{"compound": "Ta-Ni compound TaNi₇", "space_group": "P6̄m2", "method": "r²SCAN", "K_0 [GPa]": 233}